Ta at the [1$\bar{2}$10](10$\bar{1}$3) STGB in hcp Ru (tilt axis [1$\bar{2}$10], boundary plane (10$\bar{1}$3)), one impurity atom per 0.67 nm² by RPBE (remark: only its sign in r2SCAN was checked against measurements) -> Rice-Wang change in work of separation per solute atom, solute at its most stable site on either fracture surface (negative if embrittling) 0.21 eV
Ta at the Σ9 (221)[1-10] symmetric tilt grain boundary in bcc Mo, one solute atom per 0.89 nm² by r2SCAN (remark: only its sign was checked against measurements) -> Rice-Wang change in work of separation per solute atom, solute at its most stable site on either fracture surface (negative if embrittling) 0.31 eV, areal change in separation energy caused by the solute, for the most favorable site on either fracture surface 0.06 J/m^2
Sc at the Σ11 (113)[1-10] symmetric tilt grain boundary in fcc Rh, one solute atom per 0.84 nm² by RPBE (remark: only its sign in r2SCAN was checked against measurements) -> Rice-Wang change in work of separation per solute atom, solute at its most stable site on either fracture surface (negative if embrittling) -0.20 eV
Mn at the Σ7(111) twist GB in fcc Cu, one impurity atom per 1.16 nm² by r2SCAN (remark: only its sign was checked against measurements) -> Rice-Wang change in work of separation per solute atom, solute at its most stable site on either fracture surface (negative if embrittling) -0.06 eV, areal change in separation energy caused by the solute, for the most favorable site on either fracture surface -0.01 J/m^2